tetragonal Hf<sub>4</sub>TaN<sub>4</sub> in No. 87 | r²SCAN | lattice constant a: 7.023 Å | unit-cell parameter c: 4.561 Å | mass per unit volume: 14.04 g/cm3 | nearest-neighbor distance averaged over all atoms: 2.216 Å | shortest interatomic distance: 2.215 Å
Ga4Bi3SbS8 in R-3m | r²SCAN | formation energy per atom: -0.29 eV/atom
orthorhombic TiCoAl (010) in No. 63, slab thickness = 10.4 Å | HSE06 | computed bandgap energy: 0.00 eV
trigonal AlSiS<sub>3</sub> in No. 162 | HSE06 | computed bandgap energy: 2.68 eV
cubic perovskite SrSiO<sub>3</sub>, Cd-on-Si substitution, 1/8 substitution | MS0 | total spin magnetic moment of the cell: 2.002 Bohr magnetons | maximum local spin moment: 0.439 Bohr magnetons
trigonal Zr<sub>2</sub>Pt<sub>2</sub>SSe<sub>7</sub> in No. 156, Sb-on-Se substitution (site 3 of 7), 1/21 substitution | HSE06+D3(BJ) | substitutional energy: 2.59 eV
monoclinic Cu<sub>5</sub>Si in No. 8, neutral missing Cu atom (site 1 of 5), supercell of 36 atoms | PBEsol | N(E) within ~0.4 eV of E<sub>F</sub>: 0.308 states/eV per atom
orthorhombic LaNiGe<sub>2</sub> (010) in No. 62, slab thickness = 10.5 Å | r²SCAN | work function: 3.76 eV